First-principles data

Q: What does r2SCAN+rVV10 give for BaAgScTe3 (space group Cmcm, no. 63)?
A: The mean atoms-in-molecules (AIM) basin volume for Ag is 21.2 Å³, the mean atoms-in-molecules (AIM) basin volume for Ba is 27.9 Å³, the mean atoms-in-molecules (AIM) basin volume for Sc is 12.4 Å³ and the mean atoms-in-molecules (AIM) basin volume for Te is 40.1 Å³.